DFT results

H|Si1Ge1|H at +1% strain with 24.5×10¹² holes per cm²; Quantum ESPRESSO (PBE, charged gate); band gap change due to the Stark effect: -31 meV
1.5% compressively strained F/Ge₂/CN film with a sheet electron concentration of 1.9×10¹³ cm⁻²; Quantum ESPRESSO (PBE, charged gate); band gap change due to the Stark effect: 10 meV; capacitance equivalent thickness: 1.86 nm